Simulation summary

Compound	Space group	Case	Method	Average DOS within approximately ±0.2 eV of the Fermi level [states/eV per atom]
HfRu2Ti	P4/mmm	at the lattice parameters of HfRu2In	DFT-HSE06	0.147
Ir5Cu	P4/mmm	-	DFT-HSE06	0.686